{"formula": "the reaction Ru(PhEt)(chd)* → Ru(PhEt)* + chd* on Ru(0001) precovered with 10.1 H per nm²", "case": "1.59 nm² cell, PhEt: ethylbenzene, chd: 1,3-cyclohexadiene", "xc": "rev-vdW-DF2", "remark": "this method missed its lab check on clean surfaces' barriers; the search may have missed a lower arrangement of the layer; the clean surface's value is doubtful; only an estimate, as no saddle converged; it binds differently on the clean surface", "energy of the transition state less that on the clean surface, both relative to the gas [eV]": 2.31}
{"formula": "loss of one H atom from adsorbed HCOOH to the Mo(110) surface, leaving HCOO* and H*, at an oxygen precoverage of 10.7 atoms per nm²", "case": "1.12 nm² cell", "xc": "optB88-vdW//rev-vdW-DF2", "remark": "the same calculation in rev-vdW-DF2 missed its lab check on clean surfaces' barriers; the layer has a lower arrangement that the search missed; counts from the reactant's rearranged layer; the top may be too high, as its layer is in a higher form than the reactant's", "energy of the transition state less that on the clean surface, both relative to the gas [eV]": 0.89}